DFT results

| Crystal | Symmetry | Case | Theory | Result |
|---|---|---|---|---|
| PdCo4 | R-3m | (0001)-oriented surface | r2SCAN+rVV10 | surface formation energy 2.01 J m-2 |
| WMnB | Fmmm | - | r2SCAN meta-GGA | total magnetic moment per atom 0.00 μ_B/atom |